{"formula": "CsRbAg2PdTe3", "sg": "P21/m, monoclinic", "xc": "r2SCAN+rVV10", "density [g/cm³]": 6.17, "energy above competing phases [meV/atom]": 64, "cohesive energy [eV/atom]": 3.11, "states at Fermi level [per eV per atom]": 0.33}
{"formula": "CdAl2SiP4", "sg": "Pmn21, orthorhombic", "xc": "DFT (r2SCAN)", "density [g/cm³]": 3.16, "energy above competing phases [meV/atom]": 3, "cohesive energy [eV/atom]": 3.82}
{"formula": "LiCa7Te8F48", "sg": "I4mm, tetragonal", "xc": "DFT (r2SCAN)", "density [g/cm³]": 2.90, "energy above competing phases [meV/atom]": 115, "cohesive energy [eV/atom]": 4.00}
{"formula": "Ru2GaGe", "sg": "P4/mmm, tetragonal", "xc": "DFT (r2SCAN)", "density [g/cm³]": 10.60, "energy above competing phases [meV/atom]": 8, "cohesive energy [eV/atom]": 5.12, "states at Fermi level [per eV per atom]": 0.47}
{"formula": "Mg2Ti5ReN8", "sg": "Immm, orthorhombic", "xc": "DFT (r2SCAN)", "density [g/cm³]": 6.38, "cohesive energy [eV/atom]": 6.04, "states at Fermi level [per eV per atom]": 0.34}
{"formula": "Gd13Bi3O24", "sg": "Pm, monoclinic", "xc": "DFT (r2SCAN)", "density [g/cm³]": 8.76, "cohesive energy [eV/atom]": 6.40}
{"formula": "Sc3Hf3Pd2Al4", "sg": "F-43m, cubic", "xc": "DFT (r2SCAN)", "density [g/cm³]": 7.31, "energy above competing phases [meV/atom]": 75, "cohesive energy [eV/atom]": 5.05, "states at Fermi level [per eV per atom]": 0.67}
{"formula": "BaNiCu4", "sg": "P-6m2", "xc": "DFT (r2SCAN)", "density [g/cm³]": 7.74, "energy above competing phases [meV/atom]": 67, "cohesive energy [eV/atom]": 3.66, "states at Fermi level [per eV per atom]": 0.40}
{"formula": "Heusler Ru2NbAl", "xc": "DFT (r2SCAN)", "density [g/cm³]": 9.18, "energy above competing phases [meV/atom]": -185, "cohesive energy [eV/atom]": 6.40}
{"formula": "NiSc2HfO6", "sg": "R3, rhombohedral", "xc": "r2SCAN+U", "density [g/cm³]": 6.11}
{"formula": "312 MAX phase Hf3SnC2", "xc": "DFT (r2SCAN)", "density [g/cm³]": 11.94, "energy above competing phases [meV/atom]": -16, "cohesive energy [eV/atom]": 7.21, "states at Fermi level [per eV per atom]": 0.26, "experimental value": "density = 12.3 g/cm³ (theoretical density from lattice parameters)"}
{"formula": "Ag3VTe4", "sg": "P-43m", "xc": "r2SCAN+rVV10", "density [g/cm³]": 5.83, "energy above competing phases [meV/atom]": 105, "cohesive energy [eV/atom]": 3.20}